First-principles data

CHC adsorbed on Ir(111) with an N precoverage of 3.9 nm⁻², in-plane cell area 1.03 nm² by rev-vdW-DF2 -> smallest bond length between C of the adsorbate and Ir of the surface 1.91 Å, d(C–C) in the adsorbate 1.34 Å, C–H bond distance in the adsorbate 1.09 Å